Within RPBE//r2SCAN+rVV10, the reaction O-Hf(C5H5)(NMe2)2* + H2O → O-Hf(C5H5)(NMe2)(OH)* + HNMe2 (co-reactant's ligand exchange; following O-H* + HfCp(NMe2)3 → O-Hf(C5H5)(NMe2)2* + HNMe2; the grafted Hf is bonded to two O of the surface) on hydroxylated m-HfO2(-111) (2.3 terminal OH nm⁻², 2.3 bridging OH nm⁻²) (1.31 nm² cell) (remark: not checked against measurements) is found to have a reactant adsorption energy (negative if bound) of -0.60 eV, a reaction energy with both reactants and products at infinite separation of -1.78 eV and an energy of reaction from isolated reactants to adsorbed products, before any product desorbs of 0.38 eV.